- Mo₃Nb₅ (P4/mmm, no. 123): OFR2 (remark: doubtful: the k-mesh, or the interpolation on it, may be too coarse) mean density of states in a window of roughly ±0.2 eV centred on E_F 0.814 states/eV per atom
- ordered Ti₂CTe₀.₅Se₀.₅ (P-6m2, no. 187): r2SCAN+rVV10 volume 14.2 Å3/atom
- Mo₄Ti₅ (P-3m1, no. 164), (10-10) biaxial strain, ε = +1.2%: DFT-HSE06 mean density of states in a window of roughly ±0.2 eV centred on E_F 0.797 states/eV per atom, strain energy 3.236 meV/atom, ⟨σ_∥⟩ (tension positive) 2.722 GPa
- Bi₃Tl₃Te₅Se (Cm, no. 8): r2SCAN+SOC (remark: doubtful: it includes the strain energy of another functional's geometry) formation energy from the elements -0.27 eV atom⁻¹
- NaZnBiSb (I4/mmm): DFT (LDA) (remark: doubtful: it relaxed to a cell whose proportions differ from the given one's by over 8%) formation energy from the elements -0.08 eV atom⁻¹
- Fe4Cd3Ge (P4/mmm): AM05 total magnetic moment per atom 0.93 Bohr magnetons per atom
- CaSr₂B₆O₁₂ (R-3, no. 148): r2SCANh computed energy band gap 6.52 eV
- HgBe₂SSe₂ (Cmc2₁, no. 36): r2SCAN50 computed minimum direct energy gap 5.432 eV
- Cu2MnHfS4 (Fmm2): HISS volume 20.8 Å3/atom
- Ta6WMo5 (Immm): MACE-MPA-0 (machine-learned potential) (remark: without LO-TO splitting) highest phonon wavenumber at q = 0 (without LO–TO splitting) 217 cm⁻¹
- Ga₁₀NiLa₂ (I4/mmm, no. 139), (100) biaxial strain, ε = +1%: DFT-r2SCAN unit-cell parameter c 26.34 Å, ρ_calc 6.932 g/cc, mean nearest-neighbor separation 2.614 Å, smallest first-neighbour distance of nickel 2.495 Å, largest Ni–ligand distance in the first coordination shell 2.528 Å, out-of-plane strain ε_⊥ for the (100) orientation -1.107 % [experiment: unstrained Ga10NiLa2 (Ce2NiGa10 type, I4/mmm): a = 4.292, c = 26.41 Å]
- AgNiPd₆ (P4/mmm, no. 123): PBEsol+DMFT largest screened d-shell local moment in the paramagnetic phase 0.863 μ_B, largest unscreened (instantaneous) d-shell local moment 1.049 μ_B
- PdRh₂Ir₄Cr (P-4m2, no. 115): DFT-PBEsol volume 13.6 Å3/atom
- Zn₅MgSe₂Te₄ (P3m1, no. 156), +2.25% [1-100] uniaxial strain: PET-OMat-S (machine-learned potential) strain energy 2.447 meV/atom, stress along the uniaxial loading direction (positive for tension) 1.218 GPa
- Zn₂Au₂LaCd (P-3m1, no. 164), +2.25% [11-20] uniaxial strain: DFT-PBEsol mean density of states in a window of roughly ±0.2 eV centred on E_F 0.541 states/eV per atom, strain energy 3.311 meV/atom, stress along the uniaxial loading direction (positive for tension) 2.156 GPa
- Au₆PdTi (C2/m, no. 12), -1% [100] uniaxial strain: DFT-PBEsol volume 16.4 Å3/atom